Simulation summary

Calculations on W diffusion along the coincidence interface of Mo(110) with Si-terminated 3C-SiC(111) (6:5 heterointerface supercell, azimuthal angle 19.5°, misfit strain of 2.3% and 0.2% accommodated in SiC) with RPBE (remark: the same calculation in r2SCAN missed its lab check; an idealized interface; may depend on the cell's width) yield an activation energy for migration of the W–vacancy pair on Mo sites along [-111] of 2.21 eV, an activation energy for migration of the W–vacancy pair on Mo sites along [1-12] of 2.21 eV, an energy barrier for W interstitial or interstitialcy migration along [-111] of 1.32 eV and an energy barrier for W interstitial or interstitialcy migration along [1-12] of 1.97 eV.